Calculated properties

[r2SCAN ΔSCF on r2SCAN+rVV10 geometries] bare (111)-oriented iridium surface, surface Ir atom (bonded to 9 Ir, and to C of the adsorbate; 0.1 Å above the adsorbate-free surface's top heavy atom) beside the adsorbed product of the step OMe* → O* + CH3* (earlier: OMe is adsorbed alone), surface coverage 0.98 nm⁻² (remark: the product may have lower forms): core-level Ir 4f7/2 binding energy (from the Fermi level, calibrated to one measured line) = 60.43 eV, core-level Ir 4f7/2 binding-energy shift (relative to the substrate's own line) = -0.38 eV, initial-state part of the Ir 4f7/2 shift (relative to the substrate's own line) = -0.48 eV, final-state (screening) part of the Ir 4f7/2 shift (relative to the substrate's own line) = 0.10 eV